Crystal, System, Method, Remark, Result
As dangling bond (backed by two Ga and one In) with added OH near the interface of Al2O3 on In0.5Ga0.5As(110), "1.0 Å deep in In0.5Ga0.5As from interface 2, the bottom (110) face of In0.5Ga0.5As in contact with Al2O3", hybrid DFT (HSE06), one site in one model; the passivant also bonds to other atoms, integrated spin density in charge state -2 0.00 μ_B
interstitial H near the interface of SiO2 on 4H-SiC(11-20), "4.3 Å into the amorphous SiO2 from interface 1, bonded to 1 O at charge +1, bonded to 1 Si at charge -1", hybrid DFT (HSE06), "one site in one model; its rebonding leaves an atom further out short of a bond; the H stays a proton, with its electrons on the stack's own atoms", "integrated spin density in charge state 0 1 μ_B; nearest-neighbour distance of the H atom (H–O), q = 0 0.966 Å; IAO charge on the hydrogen atom (q = 0) 0.39 e; peak single-atom spin from Hirshfeld population analysis, on Si, in the 0 charge state 0.45 μ_B"
an O vacancy near the interface of orthorhombic HfO2(100) on amorphous SiO2, "5.7 Å into the amorphous SiO2 from interface 1, at a site bonded to 2 Si", hybrid DFT (HSE06), one site in one model, integrated spin density in charge state 0 0.00 μ_B; smallest Si-Si interatomic distance across the vacant site (charge state 0) 2.38 Å
C_O+H near the a-SiO2/a-InGaZnO4 interface (model 2), "1.9 Å deep in a-InGaZnO4, measured from interface 1", hybrid DFT (HSE06), one site in one model, "integrated spin density in charge state +4 1 μ_B; peak single-atom spin from Hirshfeld population analysis, on C, in the +4 charge state 0.40 μ_B"